Calculations on rhombohedral In$_{2}$AlGaO$_{6}$ in R3, no. 146 (at 6 GPa) with DFT-PBEsol yield a volumetric change of -3.188 %.
With rVV10, we obtain for hexagonal Ge$_{2}$SiC in P-6m2, no. 187 (at 2 GPa) a volumetric change of -8.855 %.
With DFT-PBE, we obtain for PbAl2TiO6 in P4/mmm (at 2.5 GPa) a volumetric change of -1.317 %.
With DFT-PBEsol, we obtain for hexagonal La$_{4}$TiCAs$_{4}$ in P-6m2, no. 187 (at 4 GPa) a volumetric change of -6.633 %.
Calculations on trigonal tellurium in P3$_{1}$21, no. 152 (at 8 GPa) with PBE+D3(BJ) yield a volumetric change of -15.45 %.
Calculations on trigonal Hf$_{2}$ZrO$_{6}$ in P-3m1, no. 164 (at 10 GPa) with DFT-PBEsol yield a volumetric change of -3.492 %.
Calculations on rhombohedral PbSiPAs in R3m, no. 160 (at 8 GPa) with rev-vdW-DF2 yield a volumetric change of -10.75 %.
Calculations on ScYO3 in P63/mmc (at 9 GPa) with DFT-PBE yield a volumetric change of -5.816 %.